According to r²SCAN+rVV10, C5H4N2O3Se2 (P-1) has a volume of 11.5 Å³/atom.